DFT results

CaCsMgRbSb2 (space group Pmm2, #25) (1 + 1 superlattice) was studied in r2SCAN meta-GGA, where its mean nearest-neighbour (NN) distance of cesium for a coordination number of 9 equals 4.020 Å.